First-principles data

Hf0.5Zr0.5O2:(Al,Cl) in the polar Pca2₁ phase, 6.25% cation-site Al and 3.12% anion-site Cl (stress-free, one quasi-random Hf15Zr15Al2O62Cl2 cell, single domain, axis 1 the long one and 3 along the polarization as counted from fluorite) was studied in r2SCAN+rVV10 (remark: not checked against measurements), where its elastic stiffness constant C11 equals 297 GPa, its elastic stiffness constant C22 equals 375 GPa, its elastic stiffness constant C33 equals 371 GPa, its elastic stiffness constant C23 equals 121 GPa, its elastic stiffness constant C13 equals 76 GPa and its elastic stiffness constant C12 equals 114 GPa.

praseodymium-doped Hf0.5Zr0.5O2 in the polar Pca2_1 phase, Pr on 18.8% of cation sites with compensating V_O on 4.69% of O sites (stress-free, one quasi-random Hf13Zr13Pr6O61 cell, single domain, axis 1 the long one and 3 along the polarization as counted from fluorite) was studied in r2SCAN+rVV10 (remark: not checked against measurements; the polar phase is strongly distorted), where its elastic stiffness constant C11 equals 310 GPa, its elastic stiffness constant C22 equals 365 GPa, its elastic stiffness constant C33 equals 362 GPa, its elastic stiffness constant C23 equals 124 GPa, its elastic stiffness constant C13 equals 104 GPa and its elastic stiffness constant C12 equals 119 GPa.

the polar Pca2₁ phase of HfO2 doped with C on 1.56% of anion sites and compensated by vacancies on 1.56% of O sites (stress-free, Hf32CO62 cell, single domain, axis 1 the long one and 3 along the polarization as counted from fluorite) was studied in DFT-r2SCAN (remark: not checked against measurements), where its elastic stiffness constant C11 equals 370 GPa, its elastic stiffness constant C22 equals 424 GPa, its elastic stiffness constant C33 equals 423 GPa, its elastic stiffness constant C23 equals 138 GPa, its elastic stiffness constant C13 equals 112 GPa and its elastic stiffness constant C12 equals 144 GPa.

scandium-doped ZrO2 in the polar Pca2_1 phase, Sc on 12.5% of cation sites with compensating V_O on 3.12% of O sites ((111) film at 0% biaxial strain, one quasi-random Zr28Sc4O62 cell, single domain, axis 1 the long one and 3 along the polarization as counted from fluorite) was studied in DFT-PBEsol (remark: not checked against measurements), where its elastic stiffness constant C11 equals 299 GPa, its elastic stiffness constant C22 equals 372 GPa, its elastic stiffness constant C33 equals 382 GPa, its elastic stiffness constant C23 equals 129 GPa, its elastic stiffness constant C13 equals 99 GPa and its elastic stiffness constant C12 equals 133 GPa.

polar orthorhombic (Pca21) HfO2 with Y on 12.5% of the cation sites and W on 6.25% of the cation sites (stress-free, one quasi-random Hf26Y4W2O64 cell, single domain, axis 1 the long one and 3 along the polarization as counted from fluorite) was studied in DFT-HSE06 (remark: not checked against measurements), where its elastic stiffness constant C11 equals 290 GPa, its elastic stiffness constant C22 equals 372 GPa, its elastic stiffness constant C33 equals 375 GPa, its elastic stiffness constant C23 equals 120 GPa, its elastic stiffness constant C13 equals 80 GPa and its elastic stiffness constant C12 equals 110 GPa.

Within DFT (LDA), Y/V co-substituted Pca2₁ HfO2 (Y on 9.38% of cation sites, V on 9.38% of cation sites) (stress-free, one quasi-random Hf26Y3V3O64 cell, single domain, axis 1 the long one and 3 along the polarization as counted from fluorite) (remark: not checked against measurements) is found to have an elastic stiffness constant C11 of 316 GPa, an elastic stiffness constant C22 of 362 GPa, an elastic stiffness constant C33 of 366 GPa, an elastic stiffness constant C23 of 133 GPa, an elastic stiffness constant C13 of 103 GPa and an elastic stiffness constant C12 of 119 GPa.